Computed values

crystal; space group; functional; difference between the lowest direct and fundamental band gaps (E_dir − E_g) in DD-r2SCANH [eV]
RbBaIrH6; F-43m; DD-r²SCANH with spin-orbit coupling; 0.16